Q: What does PBEsol ΔSCF on HSE06+D3(BJ) geometries give for an S atom (bonded to 3 Mo at 2.36 to 2.37 Å; 3.2 Å from the defect's centre; 1.4 Å into the monolayer MoS2 from the other interface) at an S vacancy (charge -2; spin moment 2 μB; 1.6 Å into the monolayer MoS2 from the interface) in a stack of non-crystalline Al2O3 on top of a single MoS2 monolayer (remark: atoms' shifts narrowly missed their lab check; one small model of the interface; the mean of any spin-split line)?
A: The core-level S 2p binding-energy shift (relative to the same atom without the defect) is -1.01 eV.